First-principles data

We ran the Bethe-Salpeter equation (on r2SCAN's bands, from G0W0's gap) on SiO(SO3) [Pnma] (gap: G0W0) and found that its calculated photon energy of the first bright exciton (counted from G0W0's gap) is 6.27 eV.

We ran the Bethe-Salpeter equation (on r2SCAN's bands, from G0W0's gap) on olivine-type Mg2GeS4 (gap: G0W0) and found that its calculated photon energy of the first bright exciton (counted from G0W0's gap) is 4.23 eV.

We ran the Bethe-Salpeter equation (on r2SCAN's bands, from G0W0's gap) on SiO(SeO3) [Pna2_1] and found that its calculated photon energy of the first bright exciton (counted from G0W0's gap) is 5.01 eV.

We ran the Bethe-Salpeter equation (on r2SCAN's bands, from G0W0's gap) on Cs2NdIO6 [Fm-3m] (gap: G0W0) (remark: 4f levels left out) and found that its calculated photon energy of the first bright exciton (counted from G0W0's gap) is 4.34 eV.

When RbZnBrCl2 [Pnma] (gap: G0W0) is calculated with the Bethe-Salpeter equation (on r2SCAN's bands, from G0W0's gap), the calculated photon energy of the first bright exciton (counted from G0W0's gap) is 5.71 eV.

We ran the Bethe-Salpeter equation (on r2SCAN's bands, from G0W0's gap) on ordered Cs0.5K0.5I [P4/mmm] (gap: G0W0) and found that its calculated photon energy of the first bright exciton (counted from G0W0's gap) is 5.52 eV.

We ran the Bethe-Salpeter equation (on r2SCAN's bands, from G0W0's gap) on KMg2ScS4 [P-3m1] (gap: G0W0) and found that its calculated photon energy of the first bright exciton (counted from G0W0's gap) is 3.96 eV.

We ran the Bethe-Salpeter equation (on r2SCAN's bands, from G0W0's gap) on BaNbO2N [P4mm] (gap: G0W0) and found that its calculated photon energy of the first bright exciton (counted from G0W0's gap) is 3.46 eV.

We ran the Bethe-Salpeter equation (on r2SCAN's bands, from G0W0's gap) on Ba3Sn2O6 [R3c] (gap: G0W0) and found that its calculated photon energy of the first bright exciton (counted from G0W0's gap) is 3.35 eV.

When Ba4YBi2TaO12 [P2/m] is calculated with the Bethe-Salpeter equation (on r2SCAN's bands, from G0W0's gap), the calculated photon energy of the first bright exciton (counted from G0W0's gap) is 2.02 eV.

We ran the Bethe-Salpeter equation (on r2SCAN's bands, from G0W0's gap) on BaTeF6 [R-3] (gap: G0W0) and found that its calculated photon energy of the first bright exciton (counted from G0W0's gap) is 5.24 eV.

We ran the Bethe-Salpeter equation (on r2SCAN's bands, from G0W0's gap) on Na3TlF6 [R3] (gap: G0W0) and found that its calculated photon energy of the first bright exciton (counted from G0W0's gap) is 5.71 eV.

We ran the Bethe-Salpeter equation (on r2SCAN's bands, from G0W0's gap) on Dy2MgTiO6 [P21/c] (gap: G0W0) (remark: 4f levels left out) and found that its calculated photon energy of the first bright exciton (counted from G0W0's gap) is 4.83 eV.

We ran the Bethe-Salpeter equation (on r2SCAN's bands, from G0W0's gap) on In2(PCl3)(PF6)2 [R3] (gap: G0W0) and found that its calculated photon energy of the first bright exciton (counted from G0W0's gap) is 5.50 eV.

We ran the Bethe-Salpeter equation (on r2SCAN's bands, from G0W0's gap) on Na2CdF4 [Fd-3m] (gap: G0W0) and found that its calculated photon energy of the first bright exciton (counted from G0W0's gap) is 6.52 eV.

We ran the Bethe-Salpeter equation (on r2SCAN's bands, from G0W0's gap) on antimony phosphate [P2_1/m] (gap: G0W0) and found that its calculated photon energy of the first bright exciton (counted from G0W0's gap) is 6.22 eV.

When (BF3)(CF4)2(ClO2F) [P1] (gap: G0W0) is calculated with the Bethe-Salpeter equation (on r2SCAN's bands, from G0W0's gap), the calculated photon energy of the first bright exciton (counted from G0W0's gap) is 7.46 eV.

When C2H6B2F2 [P-1] (gap: G0W0) is calculated with the Bethe-Salpeter equation (on r2SCAN's bands, from G0W0's gap), the calculated photon energy of the first bright exciton (counted from G0W0's gap) is 7.29 eV.

When ferroelectric sodium nitrite (gap: G0W0) is calculated with the Bethe-Salpeter equation (on r2SCAN's bands, from G0W0's gap), the calculated photon energy of the first bright exciton (counted from G0W0's gap) is 5.66 eV.

When winstanleyite (titanium tellurite) (gap: G0W0) is calculated with the Bethe-Salpeter equation (on r2SCAN's bands, from G0W0's gap), the calculated photon energy of the first bright exciton (counted from G0W0's gap) is 4.13 eV.

We ran the Bethe-Salpeter equation (on r2SCAN's bands, from G0W0's gap) on Na4SnP6O18 [P1] (gap: G0W0) and found that its calculated photon energy of the first bright exciton (counted from G0W0's gap) is 6.01 eV.

We ran the Bethe-Salpeter equation (on r2SCAN's bands, from G0W0's gap) on Li4Al3NbO8 [R3m] (gap: G0W0) and found that its calculated photon energy of the first bright exciton (counted from G0W0's gap) is 2.69 eV.

We ran the Bethe-Salpeter equation (on r2SCAN's bands, from G0W0's gap) on HfTiSn2O6 [R3] (gap: G0W0) and found that its calculated photon energy of the first bright exciton (counted from G0W0's gap) is 3.24 eV.

When Bi2O2(SO4) [C2/c] (gap: G0W0) is calculated with the Bethe-Salpeter equation (on r2SCAN's bands, from G0W0's gap), the calculated photon energy of the first bright exciton (counted from G0W0's gap) is 4.41 eV.

We ran the Bethe-Salpeter equation (on r2SCAN's bands, from G0W0's gap) on BaZnSnWO6 [R3m] and found that its calculated photon energy of the first bright exciton (counted from G0W0's gap) is 3.59 eV.

We ran the Bethe-Salpeter equation (on r2SCAN's bands, from G0W0's gap) on SbB3O6 [C2] (gap: G0W0) and found that its calculated photon energy of the first bright exciton (counted from G0W0's gap) is 6.05 eV.

When Cs2Na3InO4 [P21/c] is calculated with the Bethe-Salpeter equation (on r2SCAN's bands, from G0W0's gap), the calculated photon energy of the first bright exciton (counted from G0W0's gap) is 3.92 eV.

When Rb7Na3Er4(IO3)F21 [R3] is calculated with the Bethe-Salpeter equation (on r2SCAN's bands, from G0W0's gap) (remark: 4f levels left out), the calculated photon energy of the first bright exciton (counted from G0W0's gap) is 6.16 eV.

When LiDy4MgHfTaO12 [P-1] (gap: G0W0) is calculated with the Bethe-Salpeter equation (on r2SCAN's bands, from G0W0's gap) (remark: 4f levels left out), the calculated photon energy of the first bright exciton (counted from G0W0's gap) is 5.65 eV.

When K2ZnMo2O8 [P-4] (gap: G0W0) is calculated with the Bethe-Salpeter equation (on r2SCAN's bands, from G0W0's gap), the calculated photon energy of the first bright exciton (counted from G0W0's gap) is 4.84 eV.

When NaSbO2 [Pca21] (gap: G0W0) is calculated with the Bethe-Salpeter equation (on r2SCAN's bands, from G0W0's gap), the calculated photon energy of the first bright exciton (counted from G0W0's gap) is 4.42 eV.

When Na2CaNb4O8 [P-62m] (gap: G0W0) is calculated with the Bethe-Salpeter equation (on r2SCAN's bands, from G0W0's gap), the calculated photon energy of the first bright exciton (counted from G0W0's gap) is 2.23 eV.